Computed values

Cu2ReO5 (C2/m) was studied in r²SCAN (remark: the magnetic order is undecided), where its largest atomic moment equals 0.46 μB, its magnetisation equals 0.11 T, its size of the spin polarisation at Fermi level equals 100 % and its lead of parallel spins over the best other order equals 1 meV per magnetic atom. Within r2SCAN+U, α-Bi₂O₃ is found to have a net magnetic moment of 0.0 μB per atom.